Calculated properties

meyerhofferite (CaB₃O₃(OH)₅·H₂O) by r2SCAN+rVV10 => H 1s PDOS per atom integrated over occupied states 0.4, occupied H 1s band centre relative to the VBM -6.30 eV, B 2p PDOS per atom integrated over occupied states 1.1, occupied B 2p band centre relative to the VBM -5.02 eV, O 2p PDOS per atom integrated over occupied states 5.0, occupied O 2p band centre relative to the VBM -2.94 eV